Simulation summary

We ran r²SCAN on Y2O in P63mc, hexagonal and found that its density is 5.216 g/cm³, its mean distance to the nearest neighbour is 2.423 Å, its lattice constant a is 3.529 Å, its lattice constant c is 11.44 Å and its mean distance from the Y site to its 3 nearest neighbours is 2.425 Å.
We ran r²SCAN on Ag2In2Se3Te in C2 and found that its density is 5.699 g/cm³, its mean distance to the nearest neighbour is 2.648 Å, its lattice constant a is 13.56 Å, its lattice constant b is 6.208 Å, its lattice constant c is 6.278 Å and its β of the conventional cell is 116.8 °.
We ran r²SCAN on BaCaCu4Si4N2 in Cmmm and found that its density is 5.040 g/cm³, its mean distance to the nearest neighbour is 2.112 Å, its lattice constant a is 5.610 Å, its lattice constant b is 11.98 Å, its lattice constant c is 5.608 Å and its mean distance from Ca to its 4 nearest neighbours is 2.805 Å.
We ran r²SCAN on PtGe2 in Fm-3m and found that its density is 10.38 g/cm³, its mean distance to the nearest neighbour is 2.605 Å, its lattice constant a is 6.016 Å and its mean distance from the Ge site to its 4 nearest neighbours is 2.605 Å.
We ran HSE on Al3GaGeAs2Se in Cm, monoclinic and found that its density is 4.007 g/cm³, its mean distance to the nearest neighbour is 2.448 Å, its lattice constant a is 8.081 Å, its lattice constant b is 8.070 Å, its lattice constant c is 7.002 Å and its β of the conventional cell is 124.8 °.
When Zr2ZnN in R-3m, rhombohedral is calculated with r²SCAN, the density is 6.760 g/cm³, the mean distance to the nearest neighbour is 2.428 Å, the lattice constant a is 3.279 Å, the lattice constant c is 20.72 Å and the mean distance from the Zr site to its 3 nearest neighbours is 2.269 Å.
We ran r²SCAN on Na3PSe4 in Pmn21 and found that its density is 2.881 g/cm³, its mean distance to the nearest neighbour is 2.442 Å, its lattice constant a is 8.865 Å, its lattice constant b is 7.616 Å, its lattice constant c is 7.099 Å and its mean distance from the Na site to its 6 nearest neighbours is 3.312 Å.
When In4N3P in P3m1, trigonal is calculated with r²SCAN, the density is 6.209 g/cm³, the mean distance to the nearest neighbour is 2.209 Å, the lattice constant a is 3.679 Å, the lattice constant c is 12.14 Å and the mean distance from the In site to its first shell of neighbours is 2.202 Å.